Simulation summary

HSE06 hybrid DFT run on K₃PBr₆ (Fm3̄m), under an applied pressure of 1 GPa finished: calculated VBM–CBM gap = 3.24 eV
r2SCAN meta-GGA run on Ge2Ga2Te5 (P-3m1), at 1 GPa finished: calculated VBM–CBM gap = 0.00 eV